First-principles data

Hf2Sn3S5Se5 (P3m1, no. 156)
functional: PET-OMat-S+D3(BJ) (machine-learned potential)
maximum phonon frequency at Γ (simulation cell): 329.2 cm⁻¹

BaSr3Zr2Sn2O12 (I4mm, no. 107)
functional: PBEsol
maximum phonon frequency at Γ (simulation cell): 842.6 cm⁻¹

ordered SiSe0.25S1.75, two-dimensional crystal
functional: PBE
maximum phonon frequency at Γ (simulation cell): 597.0 cm⁻¹
alloy formation energy referenced to the corresponding SiS2 and SiSe2 sheets: 2.239 meV atom⁻¹

InAl3As4 (P-43m)
functional: PET-OMat-S (machine-learned potential)
maximum phonon frequency at Γ (simulation cell): 350.9 cm⁻¹

zinc-blende SiGe (F-43m)
functional: GFN1-xTB (tight binding)
maximum phonon frequency at Γ (simulation cell): 332.2 cm⁻¹

KNaLa2Sn4O12 (Pmm2, no. 25)
functional: SevenNet-l3i5 (machine-learned potential)
maximum phonon frequency at Γ (simulation cell): 737.3 cm⁻¹

Cs2PdBr4 (cesium tetrabromopalladate(II)) (P4/mmm, no. 123)
functional: r2SCAN
maximum phonon frequency at Γ (simulation cell): 239.6 cm⁻¹

Li4C2PN3 (Amm2, no. 38)
functional: PET-OMat-S (machine-learned potential)
maximum phonon frequency at Γ (simulation cell): 1982 cm⁻¹
energy of mixing ΔE_mix (reference states: Li2CN2 and Li2CP2, both in space group I4/mmm): 52.08 meV atom⁻¹

La2Y2ScAl3O12 (P-4, no. 81)
functional: MACE-MPA-0 (machine-learned potential)
maximum phonon frequency at Γ (simulation cell): 755.0 cm⁻¹

ordered In0.5Al0.5N (P3m1, no. 156)
functional: PET-OMat-S (machine-learned potential)
maximum phonon frequency at Γ (simulation cell): 693.5 cm⁻¹

magnesium zinc aluminum oxide MgZnAl4O8 (F-43m, no. 216)
functional: LDA
maximum phonon frequency at Γ (simulation cell): 772.9 cm⁻¹

cubic zirconium carbide
functional: MACE-MPA-0 (machine-learned potential)
maximum phonon frequency at Γ (simulation cell): 546.4 cm⁻¹

rock-salt yttrium monoselenide
functional: r2SCAN
maximum phonon frequency at Γ (simulation cell): 207.5 cm⁻¹

Hg4Zn4SeS3Te4 (Pm)
functional: PET-MAD-S 1.6 (machine-learned potential)
maximum phonon frequency at Γ (simulation cell): 303.0 cm⁻¹
energy of mixing ΔE_mix (reference states: HgZnSTe and HgZnSeTe, both in space group R3m): -2.040 meV atom⁻¹

zinc-blende copper(I) chloride
functional: PBEsol
maximum phonon frequency at Γ (simulation cell): 255.5 cm⁻¹

Y2ScInAlN5 (Imm2, no. 44)
functional: SevenNet-l3i5 (machine-learned potential)
maximum phonon frequency at Γ (simulation cell): 636.5 cm⁻¹